* Mg4PdPt4 (space group I4/mmm): r2SCAN meta-GGA magnetic moment per atom 0.00 μB per atom
* CsRu2As2 (space group I4/mmm): r2SCAN+rVV10 magnetic moment per atom 0.00 μB per atom
* ThP (space group Fm-3m): DFT (PBE) magnetic moment per atom 0.00 μB per atom
* TiGeSi (space group Fdd2): r2SCAN meta-GGA magnetic moment per atom 0.00 μB per atom
* Sr2SnO4 (space group Pbam): r2SCAN meta-GGA magnetic moment per atom 0.00 μB per atom
* ZrSi2-type HfSi2: DFT (PBE) magnetic moment per atom 0.00 μB per atom
* Sc2O2S (space group P63/mmc): r2SCAN+rVV10 magnetic moment per atom 0.00 μB per atom
* GdRu3Si2 (space group P6/mmm): r2SCAN meta-GGA magnetic moment per atom 1.00 μB per atom
* LuSeF (space group Cmcm): r2SCAN+rVV10 magnetic moment per atom 0.00 μB per atom
* Tl2AlF5 (space group P4/mmm): r2SCAN meta-GGA magnetic moment per atom 0.00 μB per atom
* Mg2OsH6 (space group Fm-3m): r2SCAN meta-GGA magnetic moment per atom 0.00 μB per atom
* SrCu2(BO3)2 (space group I4/mcm): r2SCAN meta-GGA magnetic moment per atom 0.00 μB per atom
* Ba2AuScO6 (space group Fm-3m): r2SCAN meta-GGA magnetic moment per atom 0.00 μB per atom
* KIrPtSb2 (space group I-4m2): r2SCAN+rVV10 magnetic moment per atom 0.00 μB per atom
* MoAs (space group I4_1md): r2SCAN meta-GGA magnetic moment per atom 0.00 μB per atom
* Gd3O4I (space group I-4m2): BEEF-vdW (remark: the magnetic order is undecided) magnetic moment per atom 0.88 μB per atom